Calculated properties

aqueous conversion of [La(C5H7O2)(OH)(H2O)4]⁺ (distorted pentagonal bipyramidal, singlet, ligand bound by 2 carbonyl O) to [La(C5H7O2)(OH)(H2O)2]⁺ (trigonal bipyramidal, singlet, ligand bound by 2 carbonyl O), balanced by liquid water; ligand, in any protonation state: acetylacetonate; PBE0-D3(BJ)/SMD//B3LYP-D4 with no outer waters (remark: not checked against measurements); ΔG° at 25 °C: -4.8 kJ mol⁻¹
aqueous conversion of [Ge(HPO4)(H2PO4)(OH)3(H2O)]²⁻ (octahedral, singlet, ligand bound by 2 phosphoryl O, protonated at phosphoryl O ×3) to [Ge(HPO4)(H2PO4)(OH)3]²⁻ (trigonal bipyramidal, singlet, ligand bound by 2 phosphoryl O, protonated at phosphoryl O ×3), balanced by liquid water; ligand, in any protonation state: phosphate; r2SCAN-D4/SMD//B3LYP-D4 with no outer waters (remark: not checked against measurements); ΔG° at 25 °C: -3.7 kJ mol⁻¹
aqueous conversion of [Ba(H2PO4)(H2O)7]⁺ (dodecahedral, singlet, ligand bound by 1 phosphoryl O, protonated at phosphoryl O ×2) to [Ba(H2PO4)(H2O)6]⁺ (square antiprismatic, singlet, ligand bound by 1 phosphoryl O and 1 phosphoryl OH, protonated at coordinated phosphoryl O and phosphoryl O), balanced by liquid water; ligand, in any protonation state: phosphate; ωB97M-V/SMD//B3LYP-D4 with 12 explicit outer waters and a learned potential's vibrations (remark: not checked against measurements; unsure by about 10 kJ/mol); ΔG° at 25 °C: 5.0 kJ mol⁻¹
aqueous conversion of [Co(C7H6N2)(OH)(H2O)3]⁺ (trigonal bipyramidal, quartet, ligand bound by 1 ring N, protonated at ring N) to [Co(C7H6N2)(OH)(H2O)2]⁺ (tetrahedral, quartet, ligand bound by 1 ring N, protonated at ring N), balanced by liquid water; ligand, in any protonation state: benzimidazole; r2SCAN-D4/SMD//B3LYP-D4 with no outer waters (remark: not checked against measurements); ΔG° at 25 °C: 5.3 kJ mol⁻¹
aqueous conversion of [Ce(SO3)(H2O)7]⁺ (capped square antiprismatic, doublet, ligand bound by 2 O) to [Ce(SO3)(H2O)6]⁺ (dodecahedral, doublet, ligand bound by 2 O), balanced by liquid water; ligand, in any protonation state: sulfite; PBE0-D3(BJ)/SMD//B3LYP-D4 with no outer waters (remark: not checked against measurements); ΔG° at 25 °C: -2.8 kJ mol⁻¹
aqueous conversion of [Hf(C3H4O3)(H2O)6]²⁺ (dodecahedral, singlet, ligand bound by 1 alcohol O and 1 carboxyl O) to [Hf(C3H5O3)(OH)(H2O)4]²⁺ (pentagonal bipyramidal, singlet, ligand bound by 1 alcohol OH and 1 carboxyl O, protonated at coordinated alcohol O), balanced by liquid water; ligand, in any protonation state: L-lactate; r2SCAN-D4/SMD//B3LYP-D4 with no outer waters (remark: not checked against measurements); ΔG° at 25 °C: -1.4 kJ mol⁻¹
aqueous conversion of [Sr(C5H7O2)(OH)(H2O)5] (distorted dodecahedral, singlet, ligand bound by 2 carbonyl O) to [Sr(C5H7O2)(OH)(H2O)4] (capped trigonal prismatic, singlet, ligand bound by 2 carbonyl O), balanced by liquid water; ligand, in any protonation state: acetylacetonate; PBE0-D3(BJ)/SMD//B3LYP-D4 with no outer waters (remark: not checked against measurements); ΔG° at 25 °C: -5.5 kJ mol⁻¹
aqueous conversion of [Zn(C6H15NO3)(H2O)2]²⁺ (distorted octahedral, singlet, ligand bound by 3 alcohol OH and 1 amine N, protonated at coordinated alcohol O ×3) to [Zn(C6H15NO3)(H2O)3]²⁺ (octahedral, singlet, ligand bound by 2 alcohol OH and 1 amine N, protonated at alcohol O and coordinated alcohol O ×2), balanced by liquid water; ligand, in any protonation state: triethanolamine; LC-ωPBE-D3(BJ)/SMD//B3LYP-D4 with no outer waters (remark: not checked against measurements); ΔG° at 25 °C: 14.9 kJ mol⁻¹